Computed values

Mn2PtO6 (P321) by r2SCAN+U → ab-plane hole mass 6.5 m_e, mh* along c 5.5 m_e
K4ZrS4 (P-1, #2) by hybrid DFT (HSE06) → theoretical Eg (direct) 4.19 eV, theoretical band gap including spin-orbit coupling 4.12 eV
Ti4InBi (Cmmm, #65) by DFT (r2SCAN) → C44 89.7 GPa, C55 3.1 GPa, C66 78.5 GPa
RbAg2AsO4 (I-42m, #121) by DFT (r2SCAN) → energy separation between the two highest valence bands 0.76 eV
Sr2HfCl8 (C2/m, #12) by r2SCAN+SOC → hole-band spin splitting 0.00 meV, valence-band spin-splitting coefficient α 0.00 eV Å, energy separation of the spin-split conduction bands 0.00 meV, conduction-band spin-splitting coefficient α 0.00 eV Å
La2RhPt3As4 (P-4m2) by DFT (r2SCAN) → Fermi-level DOS including spin-orbit effects 0.38 per eV per atom
La3Cu3As4 (I-43d, #220) by r2SCAN shifted to the HSE06 gap → refractive index extrapolated to infinite wavelength 4.08, high-frequency dielectric constant ε∞ 16.7, index of refraction n for 589 nm light 4.90, E_onset (direct absorption, α = 1/μm) 1.11 eV, theoretical energy difference ΔE (absorption onset minus band gap) 0.20 eV, E_onset (direct absorption, α = 10/μm) 1.61 eV
Pr7SiBr12 (R-3) by r2SCAN+rVV10 → formation energy -1.89 eV/atom
La8Zn2Al (C2/m, #12) by DFT (r2SCAN) → CIE 1976 lightness 86, CIELAB a* -1, CIELAB b* 2, metric chroma C*ab 2
RaCrTeO6 (C2, #5) by DFT (r2SCAN) → Cr–O nearest-neighbor distance 1.85 Å, Te–O nearest-neighbor distance 1.92 Å, Ra–O nearest-neighbor distance 2.76 Å
GdAg2Si2 (I4/mmm, #139) by DFT (r2SCAN) → Bader volume averaged over Gd sites 18.0 Å3, Bader volume averaged over Ag sites 18.8 Å3, Bader volume averaged over Si sites 18.6 Å3
SrGa2Al (Pnma, #62) by DFT (r2SCAN) → volume-specific absorption cross-section σ_abs/V of a small sphere in H₂O (400–700 nm) 11 μm²/μm³, volume-specific absorption cross-section σ_abs/V of a small sphere in H₂O (700–1350 nm) 5.1 μm²/μm³